{"formula": "BiMnSbTe4", "case": "nanosheet", "xc": "HSEsol", "largest local magnetic moment (spin contribution) [μB]": 4.462}
{"formula": "MgNiAsCl", "sg": "P-6m2", "xc": "SCAN", "remark": "doubtful", "largest local magnetic moment (spin contribution) [μB]": 1.206}
{"formula": "Sn2Rh4GdGe4", "sg": "I-42m", "xc": "PBE+U", "largest local magnetic moment (spin contribution) [μB]": 6.910}
{"formula": "Fe2Co4InSi", "sg": "R-3m", "xc": "PBE", "largest local magnetic moment (spin contribution) [μB]": 2.837}
{"formula": "Li3RuCo2O6", "sg": "C2/m", "xc": "PBE+U", "largest local magnetic moment (spin contribution) [μB]": 2.610}
{"formula": "CrSeO4", "sg": "C2/c", "xc": "TPSS", "largest local magnetic moment (spin contribution) [μB]": 3.525}
{"formula": "Ba2SrCrO5", "sg": "I4/mcm", "xc": "PBE+U", "largest local magnetic moment (spin contribution) [μB]": 1.940}
{"formula": "CrAgP2Se6", "case": "nanosheet", "xc": "r2SCAN", "largest local magnetic moment (spin contribution) [μB]": 2.982}
{"formula": "Ga3PbCo3Mn", "sg": "R3", "case": "-2% biaxial strain in the (0001) plane", "xc": "PBEsol", "largest local magnetic moment (spin contribution) [μB]": 2.978, "total energy per atom referenced to zero strain [meV/atom]": 5.566, "half-trace of the in-plane stress tensor (compression negative) [GPa]": -3.375}
{"formula": "ZrMnRbF7", "sg": "Cmcm", "xc": "PBE+U", "largest local magnetic moment (spin contribution) [μB]": 4.690}
{"formula": "Gd3AsO7", "sg": "C2221", "xc": "PBE+U", "largest local magnetic moment (spin contribution) [μB]": 6.840}
{"formula": "SnVS4", "sg": "P3m1", "case": "-0.75% biaxial strain in the (0001) plane", "xc": "PBEsol", "largest local magnetic moment (spin contribution) [μB]": 1.034}